- CuGeF6 (P-1): r2SCAN and HSE06 highest polar LO phonon frequency 725 cm⁻¹
- CuLaSrTeS2 (Cmcm): r2SCAN+rVV10 (remark: without LO-TO splitting) highest phonon wavenumber at q = 0 (without LO–TO splitting) 276 cm⁻¹
- Cr4InMgSe8 (F-43m): r2SCAN single-axis rms displacement u_rms (Mg, 0 K) 0.058 Å, single-axis rms displacement u_rms (In, 0 K) 0.040 Å, single-axis rms displacement u_rms (Cr, 0 K) 0.044 Å, single-axis rms displacement u_rms (Se, 0 K) 0.042 Å
- V2Cu3O8 (P21/c): PBEsol+U (remark: without LO-TO splitting) highest phonon wavenumber at q = 0 (without LO–TO splitting) 900 cm⁻¹
- tetragonal Lu2Ge2O7, p-type conduction: r2SCAN + SOC (remark: The holes are so heavy that they may hop rather than move in bands, which the calculation assumes) Seebeck coefficient at 600 K and a carrier concentration of 1e+18 cm⁻³ 840 μV K⁻¹, Seebeck coefficient at 600 K and a carrier concentration of 1e+19 cm⁻³ 642 μV K⁻¹, Seebeck coefficient at 600 K and a carrier concentration of 1e+20 cm⁻³ 443 μV K⁻¹, Seebeck coefficient at 600 K and a carrier concentration of 1e+21 cm⁻³ 247 μV K⁻¹
- MoTaCa2O6 (P21/c): r2SCAN+U average phonon frequency of the Ca atoms 209 cm⁻¹, average phonon frequency of the Ta atoms 182 cm⁻¹, average phonon frequency of the Mo atoms 236 cm⁻¹, average phonon frequency of the O atoms 426 cm⁻¹
- sillenite CoBi12O20: r2SCAN+U (remark: without LO-TO splitting) highest phonon wavenumber at q = 0 (without LO–TO splitting) 647 cm⁻¹
- AlBiGeO5 (C2/c): r2SCAN (remark: has imaginary modes; without LO-TO splitting) highest phonon wavenumber at q = 0 (without LO–TO splitting) 825 cm⁻¹
- GaCuSiSe4 (I-4), T = 300 K: r2SCAN wavenumber below which modes carry 50% of the heat in a polycrystal with 100 nm grains 47 cm⁻¹, wavenumber below which modes carry 90% of the heat in a polycrystal with 100 nm grains 79 cm⁻¹
- pyrochlore Y2Ge2O7 (Fd-3m), holes: r2SCAN + SOC Seebeck coefficient at 300 K and a carrier concentration of 1e+18 cm⁻³ 771 μV K⁻¹, Seebeck coefficient at 300 K and a carrier concentration of 1e+19 cm⁻³ 573 μV K⁻¹, Seebeck coefficient at 300 K and a carrier concentration of 1e+20 cm⁻³ 375 μV K⁻¹, Seebeck coefficient at 300 K and a carrier concentration of 1e+21 cm⁻³ 182 μV K⁻¹
- ErAsSe (Pnma), T = 600 K: r2SCAN cubic anharmonic force as a percentage of the harmonic force at classical thermal displacements 24, four-phonon share of heat-carrying phonon scattering in per cent 15, off-diagonal contribution to lattice thermal conductivity in percent 5
- SrIr2Ge2 (I4/mmm): r2SCAN electron-phonon resistivity at 300 K 18 uOhm cm